Simulation summary

At the DFT-LDA level, a (010) slab of orthorhombic FeNiB$_2$ in Pmn2$_1$ (15.2 Å thick layer) (remark: doubtful) shows a surface formation energy of 3.0 J m⁻².